Computed values

(010) Cd1 Pd1 Pt1 Sn1 surface (Cmcm) by DFT (PBEsol) => surface energy 0.94 J m⁻²
CdAl3PbAs5 (P1), (101) surface by DFT (r2SCAN) (remark: may be polar) => surface energy 0.75 J m⁻²
Sc2HfGe3 (Cmcm), (103) surface by DFT (r2SCAN) => surface energy 1.16 J m⁻²
(01-15) Ga1 Mg2 Ni3 surface (R-3m), spin polarisation off by DFT (r2SCAN) => surface energy 1.73 J m⁻²
(100) In1 La3 O6 surface (P21/c) by DFT (r2SCAN) => surface energy 0.99 J m⁻²
Hf3NiPt2 (Cmcm), (010) surface, no spin by DFT (r2SCAN) => surface energy 1.85 J m⁻²
Hg10GeTcSe4S8 (P1), (011) surface by r2SCAN+rVV10 (remark: may be polar) => surface energy 0.27 J m⁻²
(110) alpha-cerium surface by DFT (r2SCAN) => surface energy 1.20 J m⁻²
PrNiBi (F-43m), (100) surface, no spin by r2SCAN+rVV10 => surface energy 1.22 J m⁻²
K5In(CN2)3 (P1), (11-1) surface by r2SCAN+rVV10 (remark: may be polar) => surface energy 0.43 J m⁻²
(111) As1 Rh1 Se1 surface (P213) by DFT (r2SCAN) (remark: may be polar) => surface energy 1.42 J m⁻²
(010) B1 Ba12 Ca7 Mo8 O48 Sr4 surface (P1) by DFT (r2SCAN) (remark: perhaps lowered by a distortion) => surface energy 1.01 J m⁻²
(01-18) Al1 Fe1 La2 O6 surface (R-3) by r2SCAN+U => surface energy 1.44 J m⁻²
(114) Ga1 Ge2 Sb1 surface (I-42d) by r2SCAN+rVV10 => surface energy 0.86 J m⁻²
(110) C2 N5 Ti8 surface (Immm) by DFT (PBEsol) => surface energy 1.80 J m⁻²
(001) Ag2 Sb1 Tb5 surface (I4/mcm) by r2SCAN+rVV10 => surface energy 1.13 J m⁻²
(116) Au6 In1 Pd1 surface (I4/mmm) by DFT (r2SCAN) => surface energy 0.95 J m⁻²
(111) Cd1 Mg1 Pt1 surface (F-43m) by DFT (r2SCAN) => surface energy 0.78 J m⁻²
(20-21) Be4 H3 Zr2 surface (P6/mmm) by DFT (r2SCAN) => surface energy 1.79 J m⁻²
(100) Fr2 Mo2 O7 surface (P-1) by DFT (r2SCAN) => surface energy 0.15 J m⁻²
(01-15) Mg2 O6 Pb1 Sn1 surface (R3) by DFT (r2SCAN) => surface energy 1.32 J m⁻²
ScSbO4 (P2/c), (101) surface by r2SCAN+rVV10 => surface energy 2.19 J m⁻²
(10-13) wurtzite indium antimonide surface (P63mc) by r2SCAN+rVV10 => surface energy 0.58 J m⁻²
BaLa2O4 (R-3m), (01-12) surface by r2SCAN+U => surface energy 0.79 J m⁻²
Ni3Ga2Al (P6/mmm), (0001) surface, no spin by DFT (r2SCAN) => surface energy 1.61 J m⁻²
SbI (antimony monoiodide) (C2/m), (100) surface plane by r2SCAN+rVV10 => surface energy 0.13 J m⁻²
(001) Si1 W1 Zr1 surface (Pnma) by DFT (r2SCAN) => surface energy 2.62 J m⁻²
(111) Al1 La1 O6 Sr1 Ti1 surface (P4bm) by DFT (r2SCAN) => surface energy 1.49 J m⁻²
(112) Li16 O9 surface (I4/mmm) by DFT (r2SCAN) => surface energy 0.62 J m⁻²
Ba16CuHf3O24 (P-1), (1-10) surface by DFT (r2SCAN) => surface energy 0.59 J m⁻²
(110) defect pyrochlore CsW2O6 surface by DFT (r2SCAN) => surface energy 0.69 J m⁻²
SrPd5 (P6/mmm), (30-31) surface by DFT (r2SCAN) => surface energy 1.37 J m⁻²